Simulation summary

As2Sc5Se2 (Cmce), substitutional Y on the Sc site (next to 4 As and 2 Se), 1/20 substitution
functional: r2SCAN
lattice parameter a: 13.56 Å
lattice parameter b: 7.256 Å
c lattice constant: 7.260 Å
avg. dopant–NN distance (6 neighbors): 2.814 Å
relative change in volume per atom: 1.354 %

AlFe2Si (Pm-3m), neutral Si-site vacancy (site 1 of 2), 32-atom host supercell
functional: r2SCAN+rVV10
mean density of states in a window of roughly ±0.4 eV centred on E_F: 0.423 states/eV per atom
spin polarization near the Fermi level: -38.73 %
net magnetic moment of the simulation cell (spin only): 8.74 μB
largest local magnetic moment (spin contribution): 1.433 μB

PtS4Sn (P-3m1), neutral H interstitial defect, 36-atom host supercell
functional: rev-vdW-DF2
calculated widest DOS gap near the Fermi level E_F: 0.423 eV
calculated HOMO-LUMO energy gap ΔE_HL: 0.000 eV

Ba5Ga5Sn (P-6m2)
functional: r2SCAN
mean density of states in a window of roughly ±0.4 eV centred on E_F: 0.370 states/eV per atom

V2RhGa (I4/mmm), (100) surface, 8.2 Å film
functional: HSE06
mean density of states in a window of roughly ±0.2 eV centred on E_F: 0.519 states/eV per atom

MgHgZn2Te4 (I-4), B substituting for Zn (site 1 of 2), 1 in 8
functional: HSE06
calculated widest DOS gap near the Fermi level E_F: 1.287 eV
calculated HOMO-LUMO energy gap ΔE_HL: 0.000 eV

ordered ZrW0.5Mo1.5 (R-3m)
functional: r2SCAN
lattice parameter a: 5.368 Å
c lattice constant: 13.24 Å
mass density: 9.861 g cm⁻³
avg. NN distance r_NN: 2.841 Å
average distance between Mo and its 6 nearest neighbours: 2.688 Å

Co5Ir2(001) slab (C2/m), 5.6 Å thick
functional: mTASK
workfunction: 3.99 eV

kieserite-type H2MnO5Se, neutral Mn-site vacancy, 36-atom host supercell
functional: TASK
remark: not the ground state
net magnetic moment of the simulation cell (spin only): 13 μB
largest local magnetic moment (spin contribution): 4.556 μB

Co2Sb3 (R-3c)
functional: PBEsol
bulk modulus B: 120 GPa

ordered Cs0.5K0.5O (C2/c), substitutional Ba on the K site, 1/8 substitution
functional: MACE-MPA-0 (machine-learned potential)
ΔE_sub: -1.55 eV

ScZn8Zr3 (P3m1), neutral Zn-on-Zr antisite (next to 3 Sc, 12 Zn and 1 Zr), 36-atom host supercell
functional: r2SCAN
average outward displacement of the defect's nearest neighbors: -0.001 Å
maximum change in position of a host atom: 0.182 Å